step acac → CH3C(O)CHC(CH2)O + H with all species adsorbed on ruthenium (0001), acac: acetylacetonate
functional: rev-vdW-DF2
remark: this method missed its lab check
activation energy (E_a) relative to the adsorbed reactant state: 0.24 eV

surface reaction PF2O_ads → PF2_ads + O_ads on single-crystal Mo(110)
functional: rev-vdW-DF2
remark: this method missed its lab check
activation energy (E_a) relative to the adsorbed reactant state: 0.52 eV